Calculated properties

Formula, Space group, System, Theory, Remark, Formation energy [eV]
NbVGe2Sb2, P4mm, "neutral Nb vacancy, 24-atom cell, from the pure elements", r2SCAN+D3(BJ), -, 2.73
monoclinic InAl5Sb6, Pm, "V_Sb^{0} center (site 5 of 6), 24-atom supercell, elemental reference states", LDA, doubtful: it includes the strain energy of another functional's geometry, 3.47